VMnGa (No. 194) / r2SCAN meta-GGA / atomic volume: 14.2 A^3/atom
BaY2ZnS5 (No. 140) / r2SCAN meta-GGA / bulk modulus: 72 GPa
MnAu14Al (P4/mmm) / r2SCAN meta-GGA / mean Mn Bader volume: 11.0 Å3 / mean Au Bader volume: 18.3 Å3 / mean Al Bader volume: 7.9 Å3
Y3AgGa3Ge2 (No. 189) / r2SCAN meta-GGA / Fermi-level DOS projected onto Y 4d orbitals (per eV per Y atom): 0.58 / Fermi-level DOS projected onto Ag 4d orbitals (per eV per Ag atom): 0.11 / Fermi-level DOS projected onto Ga 4s orbitals (per eV per Ga atom): 0.082 / Fermi-level DOS projected onto Ga 4p orbitals (per eV per Ga atom): 0.21 / Fermi-level DOS projected onto Ge 4s orbitals (per eV per Ge atom): 0.023 / Fermi-level DOS projected onto Ge 4p orbitals (per eV per Ge atom): 0.24
Ba3Zn2Ge4 (No. 12) / r2SCAN meta-GGA / ħω_p (intraband, unscreened): 2.00 eV / minimum unscreened plasma energy over polarizations: 1.05 eV / lowest-energy plasmon: 11.07 eV / solar absorptivity of the opaque material: 57 % / visible light transmittance of a 10 nm film: 29 % / hyperbolic bandwidth: 0.08 eV
Zn13In (Fm-3c) / r2SCAN meta-GGA / EFG tensor eigenvalue Vzz for In: 0.00 ×10²¹ V/m²
NbAuIn2 (No. 123) / r2SCAN meta-GGA / density of states at the Fermi energy: 0.25 per eV per atom
V12PtSi3 (No. 47) / r2SCAN meta-GGA / nearest-neighbour V–V distance: 2.29 Å / distance between the nearest vanadium and silicon atoms: 2.60 Å / distance between the nearest vanadium and platinum atoms: 2.62 Å